Calculated properties

## Ru (No. 194), Ti_Ru + N_i defect complex, supercell, N_sites = 96
RPBE on rescaled r2SCAN geometries results
remark: not checked against measurements; only an order of magnitude, with no vibrational entropy
log10 of the equilibrium association constant K = [XY]/([X][Y]) in dilute solution at 100 °C (pair and free-solute concentrations per host atom): 12.3
log10 of the equilibrium association constant K = [XY]/([X][Y]) in dilute solution at 400 °C (pair and free-solute concentrations per host atom): 7.1